Within r2SCAN, Ag2PdHg2Cl8 (C2/m) is found to have a hole mass (harmonic mean over directions) of 1.063 m_e.
Br$_2$ClCs$_2$Hg$_2$I$_3$ (Pm, No. 6) (uniaxial strain ∥ [001]: +0.8%) was studied in LDA (remark: doubtful), where its hole mass (harmonic mean over directions) equals 1.750 m_e.
F$_6$NO$_2$P (C2/m, No. 12) was studied in LDA (remark: doubtful), where its hole mass (harmonic mean over directions) equals 5.705 m_e.
Within PBEsol, As$_2$K$_2$Pb (Ibam, No. 72) (remark: doubtful) is found to have a hole mass (harmonic mean over directions) of 1.405 m_e.
C$_2$Cu$_2$N$_2$SeTe (P3m1, No. 156) was studied in PBEsol, where its hole mass (harmonic mean over directions) equals 0.413 m_e.
Within WC, BrCsF$_2$ (R-3m, No. 166) (keeping the CsClF$_2$ lattice) (remark: doubtful) is found to have a hole mass (harmonic mean over directions) of 3.465 m_e.
Nb3TeI7 (P3m1) (+1.6% uniaxial strain along [11-20]) was studied in rev-vdW-DF2 (remark: doubtful), where its hole mass (harmonic mean over directions) equals 2.265 m_e.
GaLi$_3$N$_2$ (Ia-3, No. 206) (ε$_{biax}$ = -3% in the (110) plane) was studied in WC, where its hole mass (harmonic mean over directions) equals 0.707 m_e.
Within r2SCAN, YbVO4 (I41/amd) (remark: doubtful) is found to have a hole mass (harmonic mean over directions) of 4.212 m_e.
Within rev-vdW-DF2, CaPbZn2O2S2 (P3m1) is found to have a hole mass (harmonic mean over directions) of 0.522 m_e, a shear modulus (Hill average) of 31.24 GPa, a Young's modulus (Hill average) of 81.86 GPa, an elastic constant C11 of 120.3 GPa and an elastic constant C12 of 54.44 GPa.
Within MVS, FOSc (Pmmn, No. 59) (remark: doubtful) is found to have a hole mass (harmonic mean over directions) of 1.433 m_e.
H5NCl2 (Imm2) (+5.4% shear strain between [010] and [001]) was studied in HLE17 (remark: doubtful), where its hole mass (harmonic mean over directions) equals 5.339 m_e.
Within rVV10, O1-NiO$_2$ (uniaxial strain ∥ [1-100]: -0.8%) (remark: doubtful: it relaxed to a cell whose proportions differ from the given one's by over 8%) is found to have a hole mass (harmonic mean over directions) of 3.199 m_e, an energy relative to the unstrained cell of 0.622 meV/atom and a uniaxial stress, positive in tension of -2.493 GPa.
Within r2SCAN, AlGa$_2$P$_3$ (Cm, No. 8) (+2% biaxial strain parallel to (010), zero out-of-plane strain) is found to have a hole mass (harmonic mean over directions) of 0.315 m_e, an energy relative to the unstrained cell of 10.46 meV/atom and a mean in-plane stress, positive in tension of 4.066 GPa.
GeInNaS$_4$ (I-4, No. 82) was studied in TASK (remark: doubtful), where its hole mass (harmonic mean over directions) equals 2.244 m_e.
KMg4As3 (P4/mmm) was studied in r2SCAN, where its hole mass (harmonic mean over directions) equals 0.653 m_e.
Within AM05, BBrO$_3$Sn$_2$ (P321, No. 150) is found to have a hole mass (harmonic mean over directions) of 1.019 m_e, a shear modulus (Hill average) of 15.11 GPa, a Young's modulus (Hill average) of 39.31 GPa, an elastic constant C11 of 76.00 GPa and an elastic constant C12 of 46.27 GPa.
Within rSCAN, PtS (P42/mmc) (+1.5% biaxial strain in the (001) plane, other dimensions held) (remark: doubtful) is found to have a hole mass (harmonic mean over directions) of 0.497 m_e.
Cs2MnF6 (P-3m1) (+2% biaxial strain in the (0001) plane, other dimensions held) was studied in r2SCAN (remark: doubtful), where its hole mass (harmonic mean over directions) equals 7.778 m_e.
AuPS$_2$ (Pm, No. 6) was studied in rev-vdW-DF2 (remark: doubtful), where its hole mass (harmonic mean over directions) equals 0.848 m_e.
GeO$_4$Si (P-42$_1$m, No. 113) (+1.6% biaxial strain parallel to (001), zero out-of-plane strain) was studied in PBEsol, where its hole mass (harmonic mean over directions) equals 1.331 m_e, its energy relative to the unstrained cell equals 6.719 meV/atom and its mean in-plane stress, positive in tension equals 7.784 GPa.
Within PBEsol, AuCs$_5$O$_2$Se (P4/mmm, No. 123) (keeping the Cs$_5$AuO$_2$Te lattice) (remark: doubtful) is found to have a hole mass (harmonic mean over directions) of 1.750 m_e.
Within r2SCAN, Ga$_2$Se$_3$ (P6$_1$, No. 169) (keeping the Ga$_2$S$_3$ lattice) is found to have a hole mass (harmonic mean over directions) of 0.420 m_e.
Within LDA, GaIn$_3$SSe$_3$ (Cm, No. 8) (ε$_{biax}$ = +1% in the (100) plane) is found to have a hole mass (harmonic mean over directions) of 0.150 m_e.
MgB2Se4 (I4/m) was studied in LMBJ, where its hole mass (harmonic mean over directions) equals 0.633 m_e.
CSe$_2$ (P4$_2$/mnm, No. 136) was studied in r²SCAN+D3(BJ) (remark: doubtful), where its hole mass (harmonic mean over directions) equals 1.122 m_e.
wurtzite MgTe (+5.4% shear deformation between [1-100] and [11-20]) was studied in LDA, where its hole mass (harmonic mean over directions) equals 0.451 m_e.
SeSr$_4$Te$_3$ (Cmmm, No. 65) (uniaxial ε_[100] = +2.4%, ε$_⊥$ = 0) was studied in r2SCAN, where its hole mass (harmonic mean over directions) equals 0.431 m_e, its energy relative to the unstrained cell equals 3.935 meV/atom and its uniaxial stress, positive in tension equals 1.509 GPa.
Within PBEsol, KLi$_2$Na$_2$Rb$_3$Te$_4$ (Fmm2, No. 42) (remark: doubtful) is found to have a hole mass (harmonic mean over directions) of 0.890 m_e.
C$_{10}$H$_2$F$_4$O$_2$Se (P-1, No. 2) was studied in PBEsol+D3(BJ) (remark: doubtful), where its hole mass (harmonic mean over directions) equals 7.180 m_e.
F$_5$LuSr (Immm, No. 71) (keeping the SrScF$_5$ lattice) was studied in PBEsol (remark: doubtful), where its hole mass (harmonic mean over directions) equals 3.179 m_e.
Within mBJ+SOC, AlBeIrTi (F-43m, No. 216) is found to have a hole mass (harmonic mean over directions) of 0.692 m_e.